We ran r²SCAN with spin-orbit coupling on Ba6CoSc2Ta3O18 [#166] and found that its Rashba contribution to the spin texture at the conduction band edge (r2SCAN) is 0.00 % and its valley splitting energy at the top of the valence band with the r2SCAN meta-GGA is 0.000 meV. When CuAu-ordered AIS is calculated with r²SCAN with spin-orbit coupling, the Rashba contribution to the spin texture at the conduction band edge (r2SCAN) is 0.00 %, the single-axis share of the spin texture at the conduction band minimum in r²SCAN is 50 %, the r2SCAN overall share of conduction-band-edge spins along a single axis is 50 % and the valley splitting energy at the top of the valence band with the r2SCAN meta-GGA is 0.000 meV. We ran r²SCAN with spin-orbit coupling on Na3Cu3SeS2 [#63] and found that its Rashba contribution to the spin texture at the conduction band edge (r2SCAN) is 0.00 % and its valley splitting energy at the top of the valence band with the r2SCAN meta-GGA is 0.000 meV.